DFT results

* amorphous SiO2 with 4.1 OH per 100 Å² of surface, reaction C2H5O* + H* → EtOH at a full inhibitor layer of ethanol (bound by EtOH + OH* → C2H5O* + H2O; 3.4 per nm²), 1.45 nm² surface unit cell: optB88-vdW//r2SCAN+rVV10 (remark: r2SCAN+rVV10 missed its lab check on layers' densities and losses; one patch of a glass that a learned potential made; the slab has a lower form) energy change of reaction, with the gaseous product released from the surface 2.22 eV
* the reaction NH3* → NH2* + H* on Ir(111) precovered with 1.9 acac per nm², 1.61 nm² cell, acac: acetylacetonate: optB88-vdW//rev-vdW-DF2 (remark: not checked against measurements) ΔE_r (each adsorbed species calculated separately) 0.60 eV
* amorphous HfO2 network, reaction Hf-O + HF → Hf-F + H-O of one molecule with one Hf-O bond, at one 1.92 Å bond selected for low transition-state and product energies, attacked Hf coordinated by 7 O, leaving O by 2 Hf, Hf–O–Hf angle 113°: r2SCAN+rVV10 (remark: this method missed its lab check on reaction energies; a learned potential made the glass; other bonds change too; the search is unsure in glasses with a metal; the molecule falls apart with no barrier; the attacked bond doesn't fully break) reaction energy ΔE referenced to the isolated molecule and the bare glass, negative if favorable -1.73 eV
* clean Mo(110) surface, reaction [C5H13O2Si]* + Mo(CO)6 → [C5H13O2Si]Mo(CO)5* + CO at a full inhibitor layer of trimethoxy(propyl)silane (bound by Si(nPr)(OMe)3 → SiC5H13O2* + CH2O* + ½ H2; 2.0 per nm²), 1.54 nm² surface unit cell: rev-vdW-DF2//r2SCAN+rVV10 (remark: not checked against measurements) reaction energy from the separated reactants to the adsorbed products -0.83 eV, ΔE_r for non-interacting reactants going to non-interacting products 1.05 eV
* clean Co(0001) surface, reaction [C2H3O2]* + HfCl4 → Cl* + [C2H3O2]HfCl3* at a full inhibitor layer of acetic acid (bound by AcOH → C2H3O2* + ½ H2; 6.8 per nm²), less one molecule per cell,, 1.47 nm² surface unit cell: r2SCAN+rVV10 (remark: not checked against measurements) reaction energy from the separated reactants to the adsorbed products -2.06 eV
* clean Pt(111) surface, reaction Mo(NtBu)2(NMe2)2 → C12H29MoN4* + H* (by C-H scission; Mo(NtBu)2(NMe2)2 = bis(tert-butylimido)bis(dimethylamido)molybdenum), 1.07 nm² surface unit cell: r2SCAN+rVV10 (remark: not checked against measurements; its electronic state is in doubt) reaction energy from the separated reactants to the adsorbed products -4.32 eV
* elementary step CO2* + * → CO* + O* on Al3Ta(110) with Al termination: optB88-vdW//rev-vdW-DF2 (remark: not checked against measurements) ΔE_r (each adsorbed species calculated separately) -0.84 eV
* Ni(CH2CHCH2)2* + H* → Ni(CH2CHCH2)* + CH3CHCH2* on Si-terminated NiSi2(111): RPBE//rev-vdW-DF2 (remark: this method puts whole depositions too far uphill) ΔE_r (each adsorbed species calculated separately) -0.85 eV